We ran DFT (r2SCAN) on monoclinic Li<sub>5</sub>PaO<sub>5</sub> in C2/m and found that its splitting of the top two valence bands is 0.09 eV. When orthorhombic Ag<sub>2</sub>HgSiS<sub>4</sub> in Pmn2<sub>1</sub> is calculated with DFT (r2SCAN), the splitting of the top two valence bands is 0.15 eV. When K6Po2Se in Immm is calculated with r2SCAN+rVV10, the splitting of the top two valence bands is 0.00 eV. We ran r2SCAN+rVV10 on CsLi2Sb in Pmmn and found that its splitting of the top two valence bands is 0.23 eV. We ran r2SCAN+rVV10 on triclinic C<sub>8</sub>H<sub>8</sub>N<sub>4</sub>S in P-1 and found that its splitting of the top two valence bands is 0.38 eV. We ran DFT (r2SCAN) on orthorhombic Na<sub>2</sub>YWO<sub>4</sub>(PO<sub>4</sub>) in Ibca and found that its splitting of the top two valence bands is 0.00 eV. When monoclinic TcAcBaN₄ in P2₁/m is calculated with DFT (r2SCAN), the splitting of the top two valence bands is 0.00 eV. We ran DFT (r2SCAN) on monoclinic Na<sub>2</sub>Bi(CO<sub>3</sub>)(PO<sub>4</sub>) in P2<sub>1</sub>/m and found that its splitting of the top two valence bands is 0.00 eV. We ran r2SCAN+rVV10 on Cs2P2Se6 in Immm and found that its splitting of the top two valence bands is 0.09 eV. We ran r2SCAN+rVV10 on monoclinic C<sub>7</sub>H<sub>16</sub>ClNO<sub>4</sub> in P2<sub>1</sub> and found that its splitting of the top two valence bands is 0.00 eV. We ran DFT (r2SCAN) on hexagonal La<sub>3</sub>BeAlS<sub>7</sub> in P6<sub>3</sub> and found that its splitting of the top two valence bands is 0.03 eV. We ran r2SCAN+rVV10 on triclinic Cd(C<sub>2</sub>H<sub>6</sub>OS)<sub>2</sub>(SCN)<sub>2</sub> in P-1 and found that its splitting of the top two valence bands is 0.02 eV. When trigonal ZrGe<sub>2</sub>O<sub>6</sub> in P-31m is calculated with DFT (r2SCAN), the splitting of the top two valence bands is 0.00 eV. When orthorhombic RbAlF<sub>4</sub> in Pmmn is calculated with DFT (r2SCAN), the splitting of the top two valence bands is 0.00 eV. We ran DFT (r2SCAN) on monoclinic Ba<sub>5</sub>Ag<sub>2</sub>F<sub>12</sub> in C2/m and found that its splitting of the top two valence bands is 0.03 eV. When monoclinic CsRb<sub>5</sub>Cl<sub>6</sub> in C2/m is calculated with r2SCAN+rVV10, the splitting of the top two valence bands is 0.00 eV. When SrNb2O3(PO4)2 in R-3m is calculated with DFT (r2SCAN), the splitting of the top two valence bands is 0.00 eV. When β-Mg<sub>3</sub>As<sub>2</sub> in P-3m1 is calculated with DFT (r2SCAN), the splitting of the top two valence bands is 0.41 eV. When triclinic C<sub>14</sub>H<sub>10</sub>N<sub>2</sub>O in P-1 is calculated with r2SCAN+rVV10, the splitting of the top two valence bands is 0.06 eV. We ran DFT (r2SCAN) on orthorhombic AgPdGaO<sub>4</sub> in Imma and found that its splitting of the top two valence bands is 0.06 eV. We ran r2SCAN+rVV10 on monoclinic C<sub>10</sub>H<sub>12</sub>N<sub>4</sub>O<sub>3</sub> in P2<sub>1</sub> and found that its splitting of the top two valence bands is 0.00 eV. We ran r2SCAN+rVV10 on orthorhombic Ba<sub>2</sub>ZrS<sub>4</sub> in Pnma and found that its splitting of the top two valence bands is 0.00 eV. When K2Y2TeS6 in C2/m is calculated with r2SCAN+rVV10, the splitting of the top two valence bands is 0.49 eV. We ran r2SCAN+rVV10 on hexagonal CaIn<sub>2</sub>As<sub>2</sub> in P6<sub>3</sub>/mmc and found that its splitting of the top two valence bands is 0.85 eV.